First-principles data

Q: What does r2SCAN meta-GGA give for the amorphous-SiO2/mostly crystalline HfO2 interface with an oxide layer of Sr and Eu in a 75:25 ratio (remark: a learned potential made the glass)?
A: The Vt shift is -1.008 V, the increase in stack thickness is 2.528 Å and the formation energy E_f per cation (crystalline oxide reference) is -0.877 eV.